At the PBEsol on HSE06 geometries level, Ta(Hf) in ferroelectric orthorhombic HfO2 (charge 0, spin 1/2, about C1 symmetry, nucleus: Hf with 7 O at 2.04 to 2.26 Å, 3.38 Å from the atom with the most spin) (remark: the electron may be partly the host's own) shows a Voronoi spin population of the atom of 0.014 electrons.